DFT results

At the the study of adsorption in HSE06+D4 (starting from r²SCAN's structures) level, a holmium digallide(10$\bar{1}$1) slab (space group P6/mmm) shows an adsorption energy of H by HSE06+D4 of -0.59 eV.